Computed values

bare Ru(0001) versus amorphous SiO2 with 4.1 Si-CH3 per nm², initial uptake of bis(cyclopentadienyl)ruthenium with no inhibitor, precursor at 10 Pa
functional: transition-state theory on r2SCAN+rVV10 (no better than guessing on published processes)
remark: this method missed its lab check on sticking probabilities; first steps on ideal surfaces, not a film's selectivity; one patch of a glass that a learned potential made; the limits are for a further step that takes 1 s or no time; the slab may have a lower form; this approach missed its lab check on selectivity; uptake on Ru(0001) may be too high; uptake on methylated SiO2 may be too low
lower limit of log10 of the uptake rate on Ru(0001) over that on methylated SiO2 (150 °C): 53.6
lower limit of log10 of the uptake rate on Ru(0001) over that on methylated SiO2 (250 °C): 44.1
lower limit of log10 of the uptake rate on Ru(0001) over that on methylated SiO2 (350 °C): 37.6
upper limit of log10 of the uptake rate on Ru(0001) over that on methylated SiO2 (150 °C): 63.1
upper limit of log10 of the uptake rate on Ru(0001) over that on methylated SiO2 (250 °C): 54.2
upper limit of log10 of the uptake rate on Ru(0001) over that on methylated SiO2 (350 °C): 48.2

pristine W(110), tetrakis(dimethylamido)hafnium adsorbed on a full inhibitor layer of aniline (bound by aniline → C6H6N* + ½ H2; 2.7 per nm²), 1.48 nm² cell
functional: transition-state theory on optB88-vdW//r2SCAN+rVV10
remark: not checked against measurements; with estimated vibrations
Arrhenius E_des for intact molecular desorption at 250 °C: 1.00 eV
log10 of the molecular desorption rate constant in s⁻¹ at 150 °C: 7.1
log10 of the molecular desorption rate constant in s⁻¹ at 250 °C: 9.4
log10 of the molecular desorption rate constant in s⁻¹ at 350 °C: 11.0

a-HfO2 with a surface OH coverage of 6.7 per nm², reaction SiH3(nBu) → SiH2(nBu)* + H* (with one of the surface's OH pulled off it and onto the Si in the product's settled form, so that the unit has no bond to the surface; SiH3(nBu) = butylsilane), 1.19 nm² cell, gas at 10 Pa
functional: transition-state theory on HSE06-D3(BJ)//r2SCAN+rVV10
remark: r2SCAN+rVV10 missed its lab check on sticking probabilities; a product has no bond to the surface, and might desorb; one patch of a glass that a learned potential made; the product can fall back, so it assumes a further step that takes 1 s; with estimated vibrations
log₁₀ of the net reaction rate per surface site (s⁻¹) at 150 °C, side reactions ignored: -10.0
log₁₀ of the net reaction rate per surface site (s⁻¹) at 250 °C, side reactions ignored: -11.0
log₁₀ of the net reaction rate per surface site (s⁻¹) at 350 °C, side reactions ignored: -11.7
log₁₀ of the net reaction rate per surface site (s⁻¹) at 450 °C, side reactions ignored: -12.2

amorphous Si3N4 with surface densities of 4.3 NH2 and 4.3 NH per nm², reaction N-H* + MoO2Cl2 → N-MoO2Cl* + HCl at a full inhibitor layer of octylphosphonic acid (bound by OctPO3H2 + NH2* → PC8H18O3* + NH3; 4.3 per nm²), 1.16 nm² cell
functional: r2SCAN+rVV10
remark: not checked against measurements; from a constrained structure, not a true saddle; its edge-sharing tetrahedra may be unusually reactive; one patch of a glass that a learned potential made; other bonds change too; the slab has a lower form; the true top may be higher
ETS relative to the separated reactants: 1.19 eV
reaction barrier from the adsorbed state: 1.57 eV